DFT results

LuO3 (space group Cmcm), -1% biaxial strain parallel to (001)
functional: optB88-vdW
density of states N(E) averaged over approximately E_F ± 0.2 eV: 1.071 states/eV per atom

PbSi3Ge4 (space group R3m), -1.5% biaxial strain in the (0001) plane
functional: HSE06 hybrid DFT
density of states N(E) averaged over approximately E_F ± 0.2 eV: 0.104 states/eV per atom
elastic strain energy: 5.030 meV per atom
average in-plane stress (tensile positive): -2.377 GPa